Calculated properties

a single Co adatom on Mo(110) with Ag in a quarter of its top layer / r2SCAN+rVV10 (remark: functionals disagree on its spin; the added element's arrangement is assumed) / nearest Mo neighbor distance at the minimum-energy binding site 2.40 Å / h_ad at the global-minimum site (zero at the clean surface's outermost atom) 1.28 Å / net atomic charge from Bader analysis at the most stable site -0.23 e / magnitude of the adatom's Hirshfeld magnetic moment (spin only) at the lowest-energy site 1.91 Bohr magnetons
a single W adatom on one layer of pseudomorphic Mo on Ta(110) / r2SCAN+rVV10 (remark: the added element's arrangement is assumed) / shortest interatomic distance to Mo at the top of the lowest hopping barrier 2.33 Å / perpendicular height at the transition state for the most favourable hop, referenced to the clean surface's highest atom 1.76 Å / Bader charge at the transition state of the lowest-barrier hop -0.22 e / Hirshfeld spin moment (absolute value) of the diffusing adatom at the top of the lowest hopping barrier 0.00 Bohr magnetons
a single Al adatom on Al(111) with Mo in a quarter of its top layer / PBEsol (remark: the added element's arrangement is assumed) / nearest Mo neighbor distance at the minimum-energy binding site 2.51 Å / h_ad at the global-minimum site (zero at the clean surface's outermost atom) 1.90 Å / net atomic charge from Bader analysis at the most stable site 0.38 e / magnitude of the adatom's Hirshfeld magnetic moment (spin only) at the lowest-energy site 0.00 Bohr magnetons